Computed values

formula, system, theory, remark, min E_seg vs. substitutional solute in bulk Mo (E_seg < 0: segregation favored) [eV]
Ni at a Σ = 13 (431)[-111] symmetric tilt GB in body-centred cubic Mo, one segregated atom for every 1.01 nm² of boundary, r2SCAN, this method missed its lab check, -1.06